Simulation summary

Task: estimate the HSE06 + one-dimensional multiphonon theory result for interstitial O in beta-Si3N4 (space group P63/m) (net spin 1 μB at charge -1 and 0 μB at charge -2) (remark: one charge is never the lowest (negative U); the carrier changes its orbital on the way; one vibration describes it poorly; from an extrapolated curve; near or past the s-wave limit, so it only shows fast capture; such values missed their lab check badly, and real capture can be far faster).
Answer: σp (direct multiphonon, 300 K, q = -2) 1.6e-13 cm², σp (direct multiphonon, 150 K, q = -2) 3.5e-13 cm², σp (direct multiphonon, 450 K, q = -2) 9.4e-14 cm², direct multiphonon hole capture coefficient at 300 K for the defect in charge state -2 1.8e-06 cm³/s and thermal activation energy of σp near 300 K, hole capture by the defect in charge state -2 -0.03 eV

Task: estimate the HISS + one-dimensional multiphonon theory with HSE06 coupling result for Mn replacing Ga (MnGa) in gallium nitride (GaN) (net spin 4 μB at charge 0 and 5 μB at charge -1) (remark: such values missed their lab check badly, and real capture can be far faster).
Answer: direct multiphonon electron capture cross-section at 300 K, charge state 0 7.7e-23 cm²

Task: estimate the r2SCAN + one-dimensional multiphonon theory with HSE06 coupling result for Os on Al's site in alpha-Al2O3 (space group R-3c) (net spin 1 μB at charge 0 and 0 μB at charge -1) (remark: such values missed their lab check badly, and real capture can be far faster).
Answer: direct multiphonon electron capture cross-section at 300 K, charge state 0 2.8e-22 cm²

Q: What does HSE06 + one-dimensional multiphonon theory give for the vacancy-Ga pair (VO–GaZn) in IGZO (InGaZnO4) (space group P2/m) (with its cations ordered, on the O site with 3 In + 1 Zn neighbours at a mean 2.12 Å, net spin 1 μB at charge +2 and 0 μB at charge +1, in a metastable form at charge +1) (remark: one charge is never the lowest (negative U); the pair isn't bound at some charges; one vibration describes it poorly; such values missed their lab check badly, and real capture can be far faster)?
A: The σp (direct multiphonon, 300 K, q = +1) is 1.7e-21 cm², the σp (direct multiphonon, 150 K, q = +1) is 7.8e-23 cm², the σp (direct multiphonon, 450 K, q = +1) is 8.5e-21 cm², the direct multiphonon hole capture coefficient at 300 K for the defect in charge state +1 is 1.4e-14 cm³/s and the thermal activation energy of σp near 300 K, hole capture by the defect in charge state +1 is 0.11 eV.

Q: What does r2SCAN + one-dimensional multiphonon theory with HSE06 coupling give for the vacancy-F pair (VSi–FC) in 4H-silicon carbide (on the hexagonal site of Si and the quasi-cubic site of C, net spin 2 μB at charge +1 and 1 μB at charge 0, in a metastable form at charge 0) (remark: the carrier changes its orbital on the way; other routes probably dominate; such values missed their lab check badly, and real capture can be far faster)?
A: The σp (direct multiphonon, 300 K, q = 0) is 3.9e-21 cm².

Task: estimate the HSE06 + one-dimensional multiphonon theory result for the Ge interstitial (Ge_i) in silicon (Si) (net spin 1 μB at charge +1 and 0 μB at charge 0, in a metastable form at charge 0) (remark: one charge is never the lowest (negative U); from an extrapolated curve; such values missed their lab check badly, and real capture can be far faster).
Answer: σp (direct multiphonon, 300 K, q = 0) 1.6e-18 cm², σp (direct multiphonon, 150 K, q = 0) 1.2e-20 cm², σp (direct multiphonon, 450 K, q = 0) 1e-17 cm², direct multiphonon hole capture coefficient at 300 K for the defect in charge state 0 2.5e-11 cm³/s and thermal activation energy of σp near 300 K, hole capture by the defect in charge state 0 0.14 eV

Task: estimate the HSE06 + one-dimensional multiphonon theory result for N replacing O (NO) in monoclinic gallium oxide (on the O site with 3 Ga neighbours at a mean 1.91 Å, net spin 1 μB at charge +2 and 0 μB at charge +1, in a metastable form at charge +1) (remark: the host also self-traps holes; from an extrapolated curve; the repulsion is overstated; such values missed their lab check badly, and real capture can be far faster).
Answer: σp (direct multiphonon, 300 K, q = +1) 4.5e-20 cm², σp (direct multiphonon, 150 K, q = +1) 1.5e-21 cm², σp (direct multiphonon, 450 K, q = +1) 2.1e-19 cm², direct multiphonon hole capture coefficient at 300 K for the defect in charge state +1 2.7e-13 cm³/s and thermal activation energy of σp near 300 K, hole capture by the defect in charge state +1 0.11 eV

Q: What does HISS + one-dimensional multiphonon theory with HSE06 coupling give for the C interstitial (C_i) in monoclinic hafnium oxide (net spin 1 μB at charge -3 and 0 μB at charge -4, in a metastable form at charge -4) (remark: one charge is never the lowest (negative U); the same atoms are lower as another defect; the repulsion is overstated; such values missed their lab check badly, and real capture can be far faster)?
A: The direct multiphonon electron capture cross-section at 300 K, charge state -3 is 4.1e-20 cm².

Task: estimate the HSE06 + one-dimensional multiphonon theory result for Cu replacing Si (CuSi) in low quartz (silica) (net spin 4 μB at charge +1 and 3 μB at charge 0) (remark: the same atoms are lower as another defect; the carrier changes its orbital on the way; a real capture probably passes through an excited state; from an extrapolated curve; near or past the s-wave limit, so it only shows fast capture; depends on where the coupling is taken; such values missed their lab check badly, and real capture can be far faster).
Answer: σp (direct multiphonon, 300 K, q = 0) 2.8e-15 cm², σp (direct multiphonon, 150 K, q = 0) 3.2e-15 cm², σp (direct multiphonon, 450 K, q = 0) 2.6e-15 cm², direct multiphonon hole capture coefficient at 300 K for the defect in charge state 0 1.6e-08 cm³/s and thermal activation energy of σp near 300 K, hole capture by the defect in charge state 0 0.00 eV

Q: What does DD-r2SCAN + one-dimensional multiphonon theory with HSE06 coupling give for Be at a substitutional site (BeC) in cubic diamond (carbon) (net spin 2 μB at charge 0 and 1 μB at charge -1) (remark: the spin is unsure; the carrier changes its orbital on the way; from an extrapolated curve; other routes probably dominate; such values missed their lab check badly, and real capture can be far faster)?
A: The σp (direct multiphonon, 300 K, q = -1) is 4.6e-16 cm².